DFT results

1. Sc2Co2Si (space group No. 12), neutral Sc vacancy, 35-atom simulation cell, with respect to the elemental phases: N12 (remark: doubtful: it includes the strain energy of another functional's geometry) energy of formation 3.82 eV
2. Ba5Zn6 (space group No. 187): GGA-PBEsol DOS within ~0.4 eV of EF 0.841 states/eV per atom
3. TiCoAl2, (11-20) thin film, about 8 Å thick, orientation given in the ordered crystal's axes, with copper in place of the outermost aluminum: GGA-PBEsol total magnetic moment per atom 0.39 Bohr magnetons per atom
4. Ag2SeS3Ta2O14 (space group No. 6): HSE06+D3 mean separation ⟨d⟩ between selenium and its 3 closest neighbors 1.704 Å, mean separation ⟨d⟩ between sulfur and its 3 closest neighbors 1.534 Å
5. WSi2C3, (010) thin film, about 14 Å thick, orientation given in the ordered crystal's axes, with tin in place of the outermost carbon: optB86b-vdW DOS within ~0.2 eV of EF 0.355 states/eV per atom
6. Mn4As6S3 (space group No. 160), Ge substitutional on As (site 2 of 4), on 1 of 12 sublattice sites: GGA-PBEsol ΔE_sub 0.27 eV
7. Ti5RuFe4 (space group No. 123), Hf substitutional on Ti (site 1 of 3), on 1 of 20 sublattice sites: r²SCAN unit cell dimension a 2.978 Å, unit-cell parameter c 14.87 Å, average of the 8 shortest interatomic distances from the doping site 2.611 Å, volume change per atom 0.984 %
8. AgCuIn4 (space group No. 69), neutral In vacancy (site 2 of 2), 24 atoms per supercell: AM05 DOS within ~0.4 eV of EF 0.388 states/eV per atom
9. TiCoAl5 (space group No. 123), neutral Co on the Al site (11-fold site), 28 atoms per supercell: r²SCAN-L DOS within ~0.4 eV of EF 0.471 states/eV per atom
10. BaNiAuP (space group No. 129), (101) surface plane, 3.7 Å slab: GGA-PBEsol ionisation energy 4.42 eV
11. Fe5PtPd3Ni (space group No. 99), (110) surface plane, 3.7 Å slab: PBEsol+DMFT largest screened d-shell local moment in the paramagnetic phase 2.950 Bohr magnetons, maximum instantaneous local moment of a d shell 3.047 Bohr magnetons
12. SrHf29Si18 (space group No. 8): GGA-PBEsol DOS within ~0.4 eV of EF 0.493 states/eV per atom
13. Ru5Rh (space group No. 12), (100) surface plane, 14.1 Å slab: LDA (remark: doubtful: it includes the strain energy of another functional's geometry) surface energy σ 3.70 J/m^2
14. Ga2Al3As4Sb (space group Imm2), neutral F interstitial, 30-atom cell, from the pure elements: r²SCAN+SOC (remark: doubtful: it includes the strain energy of another functional's geometry) energy of formation -3.04 eV
15. FeCo2PtN (space group No. 123): WC DOS within ~0.4 eV of EF 0.921 states/eV per atom, spin polarization near the Fermi level -60.19 %, largest atomic spin magnetic moment 2.710 Bohr magnetons
16. BaPd2Al (space group No. 59), (100) surface plane, 8.6 Å slab: MS-PBEl (remark: doubtful: it includes the strain energy of another functional's geometry) surface energy σ 0.89 J/m^2
17. Al2BP3 (space group No. 44), (100) surface plane, 9.0 Å slab: HSE12s calculated energy band gap 1.50 eV
18. orthorhombic copper germanium selenide, N substitutional on Se (next to 2 Cu and 2 Ge), on 1 of 15 sublattice sites: GGA-PBEsol (remark: doubtful: it relaxed to a cell whose proportions differ from the given one's by over 8%) ΔE_sub 1.18 eV
19. RhCu8 (space group I4/mmm), Pt substituting for Cu (next to 10 Cu and 2 Rh), 1 in 24: r²SCAN ΔE_sub -0.35 eV
20. B2 PdAl, vanadium substitutional on Al, on 1 of 16 sublattice sites: r²SCAN unit cell dimension a 3.057 Å, average of the 8 shortest interatomic distances from the doping site 2.716 Å, volume change per atom 0.516 %
21. NaLiTe (space group Pnma): PET-MAD-S 1.6 (machine-learned potential) formation enthalpy -1.20 eV/atom
22. YNiAl4Ge2 (space group No. 166), (11-20) surface plane, 6.1 Å slab: HSE06 DOS within ~0.2 eV of EF 0.293 states/eV per atom
23. TaCo6Al5 (space group No. 65), neutral Al vacancy (site 3 of 3), 36-atom simulation cell, with respect to the elemental phases: r²SCAN (remark: doubtful: it includes the strain energy of another functional's geometry) energy of formation 3.66 eV
24. Pt2CuGa (space group I4/mmm), (100) surface, 9.9 Å film: HSE06 (remark: doubtful) DOS within ~0.2 eV of EF 0.251 states/eV per atom